DFT results

According to r2SCAN+rVV10, C18H16O4 (P21) has an occupation n_2p per C atom of 2.7, a centroid of the occupied C 2p PDOS (E_VBM = 0) of -5.56 eV, an occupation n_1s per H atom of 0.7, a centroid of the occupied H 1s PDOS (E_VBM = 0) of -6.20 eV, an occupation n_2p per O atom of 4.3 and a centroid of the occupied O 2p PDOS (E_VBM = 0) of -5.11 eV. According to r2SCAN+rVV10, C10H5ClO3 (P-1) has an occupation n_2p per C atom of 2.6, a centroid of the occupied C 2p PDOS (E_VBM = 0) of -5.39 eV, an occupation n_1s per H atom of 0.7, a centroid of the occupied H 1s PDOS (E_VBM = 0) of -6.21 eV, an occupation n_2p per O atom of 4.3 and a centroid of the occupied O 2p PDOS (E_VBM = 0) of -3.98 eV. At the r2SCAN level, Zr3Zn3Al2 (Cmcm) shows an occupation n_4d per Zr atom of 3.3, an occupied Zr 4d band centre relative to EF of -1.51 eV, an occupation n_3d per Zn atom of 9.9, an occupied Zn 3d band centre relative to EF of -7.40 eV, an occupation n_3p per Al atom of 2.9 and an occupied Al 3p band centre relative to EF of -2.70 eV. According to r2SCAN, InRh₄Zn₂Zr (P4/mmm, tetragonal) has an occupation n_4d per Zr atom of 2.9, an occupied Zr 4d band centre relative to EF of -3.07 eV, an occupation n_4d per Rh atom of 8.5, an occupied Rh 4d band centre relative to EF of -2.44 eV, an occupation n_3d per Zn atom of 10 and an occupied Zn 3d band centre relative to EF of -7.05 eV. At the r2SCAN level, InTi₃Zn₂ (P4/mmm, tetragonal) shows an occupation n_3d per Ti atom of 3.1, an occupied Ti 3d band centre relative to EF of -1.47 eV, an occupation n_3d per Zn atom of 9.9, an occupied Zn 3d band centre relative to EF of -7.19 eV, an occupation n_5s per In atom of 1.1 and an occupied In 5s band centre relative to EF of -6.45 eV. At the r2SCAN+U level, Ag3PuBr7 (Cm) shows an occupation n_4d per Ag atom of 9.9, a centroid of the occupied Ag 4d PDOS (E_VBM = 0) of -2.38 eV, an occupation n_6d per Pu atom of 2.3, an occupation n_5f per Pu atom of 5.0, a centroid of the occupied Pu 5f PDOS (E_VBM = 0) of -2.32 eV and an occupation n_4p per Br atom of 5.3. At the r2SCAN+rVV10 level, C₁₁H₁₆Cl₃N₃OV (P2₁, monoclinic) shows an occupation n_2p per N atom of 3.7, a centroid of the occupied N 2p PDOS (E_VBM = 0) of -6.21 eV, an occupation n_1s per H atom of 0.6, a centroid of the occupied H 1s PDOS (E_VBM = 0) of -6.27 eV, an occupation n_3d per V atom of 3.2 and a centroid of the occupied V 3d PDOS (E_VBM = 0) of -2.97 eV. At the r2SCAN level, Mg5Ge2Bi2 (Cmce) shows an occupation n_6p per Bi atom of 4.3 and an occupied Bi 6p band centre relative to EF of -2.68 eV. According to r2SCAN+rVV10, MoSb₂Y₆ (P-62m, hexagonal) has an occupation n_5p per Sb atom of 3.9 and an occupied Sb 5p band centre relative to EF of -3.07 eV. At the r2SCAN level, LaP₂Pd₃ (C2/m, monoclinic) shows an occupation n_5d per La atom of 2.1, an occupied La 5d band centre relative to EF of -3.13 eV, an occupation n_4f per La atom of 0.2, an occupied La 4f band centre relative to EF of -2.23 eV, an occupation n_4d per Pd atom of 9.2 and an occupied Pd 4d band centre relative to EF of -3.53 eV. At the r2SCAN level, Ti4V2Ga3C3 (C2/c) shows an occupation n_3d per Ti atom of 2.8, an occupied Ti 3d band centre relative to EF of -2.49 eV, an occupation n_3d per V atom of 3.8, an occupied V 3d band centre relative to EF of -2.46 eV, an occupation n_4s per Ga atom of 1.2 and an occupied Ga 4s band centre relative to EF of -6.19 eV. At the r2SCAN level, cubic inverse perovskite Ca₃OSi shows an occupation n_3p per Si atom of 4.4, a centroid of the occupied Si 3p PDOS (E_VBM = 0) of -1.56 eV, an occupation n_2p per O atom of 5.4 and a centroid of the occupied O 2p PDOS (E_VBM = 0) of -5.15 eV.